Formula & Space group & System & Theory & Result \\
\hline
InGaF6 & R-3 & - & DFT-PBEsol & lowest optical phonon at the zone centre (negative if imaginary) 119.9 cm⁻¹; mean electronic relative permittivity 2.381; long-wavelength refractive index (mean over directions) 1.543; birefringence (extraordinary less ordinary index) 0.012 \\
LiZrCu4 & F-43m & +3% shear strain between [110] and [001] & DFT-PBEsol & lowest optical phonon at the zone centre (negative if imaginary) 112.6 cm⁻¹ \\